{"compound": "moissanite-6H (SiC)", "system": "Si-site Li (site 1 of 3), 1-in-24 replacement", "method": "PET-OMat-S (machine-learned potential)", "ΔE_sub [eV]": 4.95}
{"compound": "YbHg", "space_group": "Pm-3m", "system": "Yb-site Sc, 1-in-16 replacement", "method": "BEEF-vdW", "remark": "doubtful: it includes the strain energy of another functional's geometry", "ΔE_sub [eV]": 0.64}
{"compound": "Ca3PdZn8", "space_group": "C2/m", "system": "Ca-site Cd (16-fold site), 1-in-9 replacement", "method": "DFT-PBEsol", "ΔE_sub [eV]": 0.46}
{"compound": "Hf3TiC4", "space_group": "C2/m", "system": "Ti-site Mg, 1-in-6 replacement", "method": "DFT-PBEsol", "ΔE_sub [eV]": 4.60}
{"compound": "Pd2Te3", "space_group": "R-3c", "system": "Te-site Br, 1-in-18 replacement", "method": "DFT (r2SCAN)", "remark": "doubtful: it relaxed to a cell whose proportions differ from the given one's by over 8%", "ΔE_sub [eV]": -0.16}
{"compound": "rhombohedral double perovskite Ba2BiTaO6", "system": "Ta-site Al, 1-in-4 replacement", "method": "DFT-PBEsol", "ΔE_sub [eV]": 3.87}
{"compound": "B-Ta2O5", "space_group": "C2/c", "system": "Ta-site Bi, 1-in-8 replacement", "method": "DFT (r2SCAN)", "ΔE_sub [eV]": 8.33}
{"compound": "NbAgIn2", "space_group": "P4/mmm", "system": "Ag-site Mg, 1-in-8 replacement", "method": "hybrid DFT (HSE06)", "remark": "doubtful: it includes the strain energy of another functional's geometry", "ΔE_sub [eV]": 0.00}
{"compound": "Hf3Zn3N", "space_group": "Fd-3m", "system": "Hf-site Sr, 1-in-12 replacement", "method": "hybrid DFT (HSE06)", "ΔE_sub [eV]": 2.45}
{"compound": "fluorite-type PtAl2", "space_group": "Fm-3m", "system": "Pt-site Mo, 1-in-16 replacement", "method": "optB86b-vdW", "remark": "doubtful: it includes the strain energy of another functional's geometry", "ΔE_sub [eV]": 4.25}
{"compound": "Sb3AsS6", "space_group": "P21/m", "system": "S-site Br (site 3 of 6), 1-in-24 replacement", "method": "HSE06+D3(BJ)", "remark": "doubtful: it includes the strain energy of another functional's geometry", "ΔE_sub [eV]": -0.06}
{"compound": "6H-BaFeO3", "space_group": "P63/mmc", "system": "Fe-site Re (site 1 of 2), 1-in-6 replacement", "method": "DFT (LDA)", "remark": "doubtful: it includes the strain energy of another functional's geometry", "ΔE_sub [eV]": -0.59}
{"compound": "spinel GeCu2O4", "system": "O-site Se, 1-in-16 replacement", "method": "BEEF-vdW", "remark": "doubtful: it includes the strain energy of another functional's geometry", "ΔE_sub [eV]": 2.78}
{"compound": "CoNiGe4", "space_group": "Fmmm", "system": "Ge-site Si, 1-in-16 replacement", "method": "DFT (LDA)", "remark": "doubtful: it includes the strain energy of another functional's geometry", "ΔE_sub [eV]": -0.27}
{"compound": "LaScCu4", "space_group": "Cmmm", "system": "Cu-site Ni, 1-in-16 replacement", "method": "SevenNet-0 (machine-learned potential)", "ΔE_sub [eV]": -0.31}
{"compound": "CaMgCu", "space_group": "Pbcm", "system": "Mg-site In, 1-in-8 replacement", "method": "DFT (r2SCAN)", "ΔE_sub [eV]": -0.73}